Calculated properties

We ran r²SCAN on B33 TiNi (Cmcm) and found that its minimum titanium–nickel bond distance d_min is 2.52 Å.
When Mg2Zr3NiIr2Al (Amm2) is calculated with r²SCAN, the electron occupation of the 3p subshell per aluminum atom is 2.5 and the aluminum 3p band centre (filled states only, Fermi level at zero) is -3.20 eV.
When Rh3Se2 (C2/c) is calculated with r²SCAN, the C_abs/V of a small sphere in water (400–700 nm) is 12 μm²/μm³ and the C_abs/V of a small sphere in water (700–1350 nm) is 3.8 μm²/μm³.
We ran r²SCAN on LaY2Pd2AgIn3 (Amm2) and found that its indium 5p density of states at the Fermi energy per eV per indium atom is 0.61.
When Mg6Pt5Cu (P2/m) is calculated with r²SCAN, the real part of the dielectric function at 633 nm is -11 and the ε_2 at 633 nm is 16.
We ran r²SCAN+rVV10 on B3S3Br3 (P21/c) and found that its valence-band hole effective mass at an angle of 8° to a is 1.4 m0, its hole effective mass at 8 degrees from the direction perpendicular to the ab plane is 3.8 m0 and its m_h* along b is 6.4 m0.
When AsCl3 (arsenous chloride) (P212121) is calculated with r²SCAN+rVV10, the m_e* is 1.30 m0.
When NdBi2O4I (P4/mmm) is calculated with HSE (remark: 4f levels left out), the calculated electronic band gap is 2.04 eV.
We ran r²SCAN on Mg2Ir2Zn3 (C2/m) and found that its volume per atom is 16.0 Å^3/atom.
We ran HSE on C4H12Cl4FeP (P63mc) and found that its calculated electronic band gap is 3.89 eV.
We ran r²SCAN on ScPtSi3 (Cmmm) and found that its bare conduction-electron plasma energy E_p is 4.12 eV, its unscreened plasma energy (minimum over polarisation directions) is 2.46 eV, its lowest plasmon energy is 18.27 eV, its solar absorptance of an opaque sample is 46 %, its T_vis of a 10 nm film is 27 % and its energy width ΔE of the hyperbolic window is 0.00 eV.
When KTlTiF6 (P312) is calculated with r²SCAN shifted to the HSE06 gap, the long-wavelength limit of the optical refractive index n_∞ is 1.56, the high-frequency relative permittivity is 2.44, the real refractive index (589 nm) is 1.58, the optical birefringence (λ → ∞) is 0.011, the refractive-index anisotropy at 589 nm is 0.011 and the Abbe number (ν_d) is 37.